{"compound": "clean MgO(100) surface with an adsorbed Nb_4 cluster", "system": "lowest-energy structure lying parallel to the surface", "method": "r2SCAN+rVV10", "shortest Nb-Nb distance within the cluster [Å]": 2.40, "shortest distance to a surface O atom [Å]": 2.20, "net Bader charge on the cluster [e]": -0.11, "net Hirshfeld spin moment on the cluster [μB]": 1.8, "adhesion energy against the free cluster frozen in this shape (positive if bound) [eV]": 4.85}